Computed values

When Li2 Mo6 S2 Se6 Sr1 [P1] is calculated with r2SCAN+rVV10, the ΔEf is -0.99 eV per atom. We ran r²SCAN on KVO2 [R-3m] and found that its computed E_gap is 0.37 eV. We ran HSE on Bi3 Cs6 F20 K1 [Fmm2] and found that its computed E_gap is 1.95 eV. We ran r2SCAN+rVV10 on As1 Rb1 Te2 Y2 [P6_3/mmc] and found that its bulk elastic modulus is 43 GPa. When the (12-32) face of ordered W0.875Mo0.125 [R-3m] is calculated with r²SCAN, the vacuum work function is 4.27 eV. When the (211) face of Al2 As4 Ge1 Zn1 [I-42m] is calculated with r²SCAN, the specific surface energy is 0.86 J/m². We ran r2SCAN+rVV10 on As19 Cs8 Ga27 [R3] and found that its theoretical density is 5.61 g cm⁻³, its decomposition energy (negative if stable) is -1 meV per atom and its cohesive energy is 3.16 eV per atom. We ran RPBE on the (10-14) face of C2 Hf1 Ta1 [R-3m] and found that its adsorption energy of atomic nitrogen at the GGA-RPBE level is 0.44 eV.